Computed values

NO2PF6 [No. 65] by r²SCAN+rVV10 → electron effective mass me* along the b direction 3.9 m₀, electron effective mass along a 5.8 m₀